DFT results

## LiAlP2S6 (C2/c)
r2SCAN+rVV10 results
square root of the per-axis mean-square displacement (MSD) of Li at 298 K: 0.168 Å
square root of the per-axis mean-square displacement (MSD) of Al at 298 K: 0.105 Å
square root of the per-axis mean-square displacement (MSD) of P at 298 K: 0.096 Å
square root of the per-axis mean-square displacement (MSD) of S at 298 K: 0.110 Å

## moissanite-6H (SiC), V_C⁰ defect, 2b position, (x, y, z) = (1/3, 2/3, 0.04), C-rich chemical potential
DFT (r2SCAN) results
net moment change: 0.0 μ_B

## Mn₃RhP₂ (Pmc2₁)
r2SCAN + SOC results
Rh orbital moment for magnetization along the c axis: 0.018 μ_B

## In₄Sb₂S₉ (P3̄c1), holes
r2SCAN + SOC results
remark: The undoped crystal's own electrons and holes change the coefficient by 10 μV/K or more up to 10¹⁸ per cm³ at 900 K, and the second set's often at heavier doping and lower temperature too. Those values hang on the gap, and on giving electrons and holes the same relaxation time. r2SCAN usually makes a gap too narrow. HSE06 gives these bands a gap of 1.43 eV
S (900 K, doping 1e+18 cm⁻³): 321 uV/K
S (900 K, doping 1e+19 cm⁻³): 524 uV/K
S (900 K, doping 1e+20 cm⁻³): 333 uV/K
S (900 K, doping 1e+21 cm⁻³): 129 uV/K